Computed values

According to rSCAN, a 2D form of Pt₃SeS₅ (+0.75% biaxial strain in its plane) (remark: doubtful) has a CBM depth below vacuum of 4.79 eV.
At the WC level, Nb₂TiWO₈ (Pm, #6) shows a density of states N(E) averaged over approximately E_F ± 0.4 eV of 0.470 states/eV per atom.
At the GGA-PBE level, AlY₂Sc₃N₆ (P3m1, #156) shows an enthalpy of formation of -1.53 eV atom⁻¹.
According to LDA, CsPbF3 (Amm2) has a calculated electronic band gap of 2.98 eV.
According to MACE-MPA-0 (machine-learned potential), GeSi₄C₄Sn (Imm2, #44) has an incompressibility of 149 GPa.
According to SevenNet-0 (machine-learned potential), PdPtZn2 (P4/mmm) has a c11 of 131.2 GPa, a c12 of 140.7 GPa, a c13 of 128.9 GPa, a c33 of 142.0 GPa and a c44 of 39.41 GPa.
At the LDA level, MgPbSe2 (R3m) (remark: doubtful) shows a directional harmonic mean hole mass ⟨1/m_h*⟩⁻¹ of 0.567 m0.
According to GGA-PBEsol, WK₂Cl₆ (Fm3̄m, #225) has a density of states N(E) averaged over approximately E_F ± 0.2 eV of 1.063 states/eV per atom, a Voigt–Reuss–Hill shear modulus of 8.13 GPa, a Young's modulus E in the Hill approximation of 20.97 GPa, a c11 of 24.21 GPa, a c12 of 12.84 GPa and a c44 of 10.33 GPa.
At the GGA-PBEsol level, V₂BiLiO₇ (C2, #5) (+1.6% uniaxial strain along [001]) shows a directional harmonic mean hole mass ⟨1/m_h*⟩⁻¹ of 1.344 m0, an E_strained − E_unstrained of 0.744 meV atom⁻¹ and a uniaxial tensile stress (negative in compression) of 1.214 GPa.
Experiment gives unstrained AlN (wurtzite, P63mc) a band gap of 6.23 eV (direct). According to GLLB-SC, AlN (+0.75% uniaxial strain along [11-20]) has a calculated electronic band gap of 6.38 eV.
According to r²SCAN, GaIn₃Te₂Se₂ (P3m1, #156) (-0.5% uniaxial strain along [1-100]) has a calculated E_g (direct) of 0.577 eV.
At the rSCAN level, AlGa₃N₃Sb (Pmm2, #25) (remark: doubtful: it includes the strain energy of another functional's geometry) shows an enthalpy of formation of -0.49 eV atom⁻¹.